Ti2Ir2CoCuAl2 (P-4m2), spins parallel; r2SCAN; density of states within about 0.4 eV of the Fermi level: 0.468 states/eV per atom; spin polarisation near the Fermi level: 33.38 %; largest spin moment on one atom: 1.465 μB
Cd1 Cs4 Sn2 Zn1 (C2/m); r2SCAN; density: 4.312 g/cm³; mean distance to the nearest neighbour: 3.305 Å; lattice constant a: 8.544 Å; lattice constant b: 12.08 Å; lattice constant c: 7.068 Å; β of the conventional cell: 90.73 °
As1 La2 Sb1 Y1 (Pmc2$_1$); PET-MAD-S 1.6 (machine-learned potential) (remark: without LO-TO splitting); highest zone-center phonon: 157 cm-1
Sb1 Se1 Si2 Te2 (Pm); HSE06; calculated band gap: 0.00 eV